First-principles data

| Crystal | Symmetry | Method | Result |
|---|---|---|---|
| hexagonal YScPt₄Ga₂ | P6̄m2 | r2SCAN | n(Y 4d) per atom summed over filled states 2.0; mean energy of the filled yttrium 4d states measured from the Fermi level -2.87 eV; n(Sc 3d) per atom summed over filled states 1.7; mean energy of the filled scandium 3d states measured from the Fermi level -2.62 eV; n(Pt 5d) per atom summed over filled states 9.0; mean energy of the filled platinum 5d states measured from the Fermi level -3.52 eV |
| cubic TaNbMo₂ | F4̄3m | r2SCAN | average Bader volume of Ta 16.5 Å3; average Bader volume of Nb 15.3 Å3; average Bader volume of Mo 17.4 Å3 |
| triclinic C₉H₁₈Cl₄N₃O₂P₃ | P1̄ | r2SCAN+rVV10 | m_e* at 8° from b 2.1 m₀; CB effective mass m_e* at 9° from the a* direction 11 m₀; electron mass 2° off the ab-plane normal 23 m₀ |
| Y2Te4O11 | C2/c | r2SCAN with spin–orbit coupling | valence-band spin-splitting energy 0.00 meV; VB spin-splitting coefficient α 0.00 eV Å; conduction band spin-splitting energy 0.00 meV; spin-splitting coefficient α_CB 0.00 eV Å |
| monoclinic La₂Mn₃Sb₃O₁₄ | C2/m | r2SCAN+U | n(Sb 5s) per atom summed over filled states 0.7; Sb 5s-band center vs. VBM (occupied states) -9.58 eV; n(Sb 5p) per atom summed over filled states 1.1; Sb 5p-band center vs. VBM (occupied states) -6.33 eV; n(O 2p) per atom summed over filled states 5.0; O 2p-band center vs. VBM (occupied states) -3.76 eV |
| rhombohedral Ca₄Ga₃ | R3̄m | r2SCAN | real permittivity ε′ at 633 nm -8.3; imaginary dielectric function ε_2(633 nm) 16 |
| tetragonal La₂Ir₃AgGa₄ | P4̄m2 | r2SCAN | calculated E_g^SOC 0.00 eV |
| monoclinic NaAg₂SnF₈ | P2/m | r2SCAN+rVV10 | d_NN(Sn–F) 1.96 angstrom; d_NN(Ag–F) 2.16 angstrom; d_NN(Na–F) 2.18 angstrom |
| hexagonal Hf₆CuIn₂ | P6̄2m | r2SCAN | reflectance (λ = 450 nm) 48 %; reflectance (λ = 550 nm) 56 %; reflectance (λ = 633 nm) 56 %; reflectance (λ = 650 nm) 55 % |
| LaY2ScTe4 | P2/m | r2SCAN+rVV10 | real permittivity ε′ at 633 nm -1.2; imaginary dielectric function ε_2(633 nm) 3.4 |
| rhombohedral Mg₄Cu₂Zn | R3̄m | r2SCAN | average Bader volume of Mg 7.3 Å3; average Bader volume of Cu 34.3 Å3; average Bader volume of Zn 24.9 Å3 |
| monoclinic KAlGeSe₃ | P2₁/m | r2SCAN+rVV10 | E_f -0.91 eV/atom |